First-principles data

## tetragonal Fe3Hg in P42/mcm, No. 132
r²SCAN results
magnetic moment: 2.10 μB/atom